Calculated properties

MgV2P2O10 in C2/m (+2% [010] uniaxial strain) was studied in hybrid DFT (HSE06), where its longest center-to-vertex distance in the V coordination polyhedron equals 1.594 Å and its average transverse strain equals -0.351 %.
PtV2S6 in C2/m (P = 3 GPa) was studied in r2SCAN+D3(BJ), where its longest center-to-vertex distance in the V coordination polyhedron equals 2.458 Å and its volume change equals -5.465 %.
copper(II) metavanadate (CuV2O6) in P-1 (-0.8% equibiaxial strain in (001)) was studied in hybrid DFT (HSE06), where its longest center-to-vertex distance in the V coordination polyhedron equals 1.987 Å and its ε_zz (z normal to the (001) plane) equals 0.425 %.
Within DFT (r2SCAN), TaVAl6 in Cmmm (-2% biaxial strain in the (010) plane) is found to have a longest center-to-vertex distance in the V coordination polyhedron of 2.784 Å and an ε_zz (z normal to the (010) plane) of 0.595 %.
Within DFT (r2SCAN), orthorhombic CV2 (-2% [100] uniaxial strain) is found to have a longest center-to-vertex distance in the V coordination polyhedron of 2.036 Å and an average transverse strain of 0.539 %.
vanadium(IV) oxide (VO2) in Cmcm (+1.5% equibiaxial strain in (001)) was studied in DFT (r2SCAN), where its longest center-to-vertex distance in the V coordination polyhedron equals 2.014 Å.
Within DFT (PBEsol), V3Se4 in P-1 (+1.5% [001] uniaxial strain) is found to have a longest center-to-vertex distance in the V coordination polyhedron of 2.813 Å and an average transverse strain of -0.370 %.
Within DFT (PBEsol), TiVO4 in Pmc21 (+1.5% equibiaxial strain in (001)) is found to have a longest center-to-vertex distance in the V coordination polyhedron of 1.961 Å and an ε_zz (z normal to the (001) plane) of -0.655 %.
VHf2SeS5 in Cm (P = 2 GPa) was studied in rVV10, where its longest center-to-vertex distance in the V coordination polyhedron equals 2.503 Å and its volume change equals -4.783 %.
Within DFT (PBEsol), vanadium monotelluride (VTe) in Cmcm (+1% equibiaxial strain in (001)) is found to have a longest center-to-vertex distance in the V coordination polyhedron of 2.782 Å and an ε_zz (z normal to the (001) plane) of -1.671 %.